Computed values

| compound | space group | case | method | result |
|---|---|---|---|---|
| AlIn2As3 | P-3m1 | - | PET-OMat-S (machine-learned potential) | second-order elastic constant C44 25.64 GPa; Poisson's ratio from the Hill-averaged bulk and shear moduli 0.348; polycrystalline longitudinal elastic wave velocity vl 3.869 km s⁻¹; polycrystalline shear wave velocity 1.870 km s⁻¹; θD^el 223.2 K |
| Al2NP | P3m1 | at 6 GPa | HSEsol | computed Eg 0.2 eV |